Task: estimate the PET-OMAD-S (machine-learned potential) result for mercury tin sulfide (HgSnS) (P3m1).
Answer: incompressibility 33 GPa

Q: What does hybrid DFT (HSE06) give for the neutral Sn vacancy (site 4 of 4) in GeSi7Sn4 (Cm) (periodic cell with 36 atoms)?
A: The density of electronic states g(E) within roughly 0.4 eV on either side of the Fermi level is 0.063 states/eV per atom.

In experiments on bulk ClCuSe2 (P21/c), the optical gap is 1.6 eV (single crystal, 298 K, spectral reflectance).
Task: estimate the r2SCAN-L result for a nanosheet of ClCuSe2 (P2_1/c) (5 monolayers).
Answer: theoretical energy band gap 0.7 eV

Task: estimate the DFT (r2SCAN) result for Cu substituting for Mn in AlB2-type MnB2 (P6/mmm) (1 in 8).
Answer: substitution energy E_sub 2.6 eV